1. BaSrCd₄Sb₄ [P2/m]: DFT-PBE E_f -0.5 eV per atom